| formula | space group | theory | remark | mixing energy relative to InGaTe2 and InGaSe2 in the P2/m structure [meV per atom] |
|---|---|---|---|---|
| In3Ga3TeSe5 | Pm | PBE | doubtful | 10.62 |